First-principles data

Q: What does optB88-vdW//rev-vdW-DF2 give for the reaction tmm* + O* → CH2C(CH)CH2* + OH* on Mo(111) (tmm: trimethylenemethane) (remark: the same calculation in rev-vdW-DF2 missed its lab check)?
A: The activation barrier with respect to the separately adsorbed reactants is 1.26 eV.

Task: estimate the RPBE//rev-vdW-DF2 result for the reaction Ru(chd)(CO)3* + O* → Ru(CO)3* + cyclo[CH(O)CH2CH2CHCHCH]* on Ru(0001) precovered with 7.5 O per nm² (1.59 nm² cell, chd: 1,3-cyclohexadiene) (remark: the barrier may be too high, as the path starts above the reactants' lowest state; only an estimate, as no saddle converged).
Answer: activation barrier with respect to the separately adsorbed reactants 3.12 eV